First-principles data

With PET-OMat-S (machine-learned potential), we obtain for PtCo2Al6 in Immm a Hill-averaged shear modulus G$_H$ of 35.14 GPa and a Hill-averaged Young's modulus of 95.97 GPa. With revPBE, we obtain for diamond cubic silicon a Hill-averaged shear modulus G$_H$ of 61.92 GPa, a Hill-averaged Young's modulus of 149.8 GPa, a c$_{11}$ of 149.8 GPa, a c$_{12}$ of 53.82 GPa and a c$_{44}$ of 73.42 GPa. Experimentally, Si (Fd-3m) has a shear modulus of 66.2 GPa, a Young's modulus of 162 GPa, a C11 of 165 GPa (cubic, single crystal, 298 K), a C12 of 63.9 GPa (diamond, 300 K) and a C44 of 80 GPa (cubic).